First-principles data

Within r²SCAN+rVV10, hydroxylated α-Al2O3(0001) with 15.3 bridging OH/nm², after substitution of 5.1 OH/nm² by Br (1.37 nm² cell) (remark: a rebuilt layer, which a real surface needn't reach) is found to have an E_HOMO of the slab's top half (vs. vacuum level) of -7.46 eV and a LUMO level of the upper half of the slab relative to vacuum of -2.63 eV. Within r²SCAN+rVV10, hydroxylated β-Ga2O3(010), with 5.8 terminal OH and 5.8 bridging OH per nm², after adsorbing 4.4 HCl per nm² (1.37 nm² cell) is found to have an E_HOMO of the slab's top half (vs. vacuum level) of -7.63 eV and a LUMO level of the upper half of the slab relative to vacuum of -4.52 eV. amorphous HfO2 with 6.7 OH per nm², after replacing 5.0 OH per nm² by F (1.20 nm² cell) was studied in HSE06//r²SCAN+rVV10 (remark: a rebuilt layer, which a real surface needn't reach; one patch of a glass that a learned potential made), where its E_HOMO of the slab's top half (vs. vacuum level) equals -7.83 eV and its LUMO level of the upper half of the slab relative to vacuum equals -2.22 eV. clean w-ZnO(10-10) (1.34 nm² cell) was studied in HSE06//r²SCAN+rVV10, where its E_HOMO of the slab's top half (vs. vacuum level) equals -6.70 eV and its LUMO level of the upper half of the slab relative to vacuum equals -4.17 eV. anatase TiO2 (001), hydroxylated with 4.7 terminal OH per nm², at a HF coverage of 0.8 per nm² (1.28 nm² cell) was studied in HSE06//r²SCAN+rVV10 (remark: a rebuilt layer, which a real surface needn't reach), where its E_HOMO of the slab's top half (vs. vacuum level) equals -8.61 eV and its LUMO level of the upper half of the slab relative to vacuum equals -4.63 eV. hydroxylated rutile SnO2(110), with 4.7 terminal OH and 4.7 bridging OH per nm², after adsorbing 6.2 HF per nm² (1.29 nm² cell) was studied in HSE06//r²SCAN+rVV10 (remark: sensitive to the slab's thickness), where its E_HOMO of the slab's top half (vs. vacuum level) equals -8.80 eV and its LUMO level of the upper half of the slab relative to vacuum equals -5.40 eV. AlN(10-10), with one NH2 on each top Al and one H on each top N, after replacing 6.5 NH2 per nm² by Cl (0.93 nm² cell) was studied in r²SCAN+rVV10, where its E_HOMO of the slab's top half (vs. vacuum level) equals -7.04 eV and its LUMO level of the upper half of the slab relative to vacuum equals -2.94 eV. Si(110) with top-site H termination (one H per top Si atom) and 9.6 Cl per nm² substituted for H (1.25 nm² cell) was studied in r²SCAN+rVV10 (remark: this method missed its lab check on level shifts), where its E_HOMO of the slab's top half (vs. vacuum level) equals -6.02 eV and its LUMO level of the upper half of the slab relative to vacuum equals -4.88 eV. Within HSE06//r²SCAN+rVV10, hydroxylated m-ZrO2(-111) [4.5 bridging OH nm⁻², 0.8 OH nm⁻² → Br] (1.33 nm² cell) is found to have an E_HOMO of the slab's top half (vs. vacuum level) of -7.12 eV and a LUMO level of the upper half of the slab relative to vacuum of -2.13 eV. hydroxylated bixbyite In2O3(111), with 3.4 bridging OH per nm², after replacing 1.1 OH per nm² by F (1.78 nm² cell) was studied in HSE06//r²SCAN+rVV10, where its E_HOMO of the slab's top half (vs. vacuum level) equals -6.94 eV and its LUMO level of the upper half of the slab relative to vacuum equals -4.21 eV. NH2/NH-bearing a-Si3N4 + 3.4 HF(ads)/nm² in a rearranged geometry (1.16 nm² cell) was studied in r²SCAN+rVV10 (remark: a rebuilt layer, which a real surface needn't reach; one patch of a glass that a learned potential made), where its E_HOMO of the slab's top half (vs. vacuum level) equals -5.57 eV and its LUMO level of the upper half of the slab relative to vacuum equals -0.95 eV. a rearranged model of OH-containing a-InGaZnO4 with HF adsorbed at an areal density of 6.9 nm⁻² (1.16 nm² cell) was studied in r²SCAN+rVV10 (remark: a rebuilt layer, which a real surface needn't reach; one patch of a glass that a learned potential made), where its E_HOMO of the slab's top half (vs. vacuum level) equals -7.11 eV and its LUMO level of the upper half of the slab relative to vacuum equals -4.66 eV.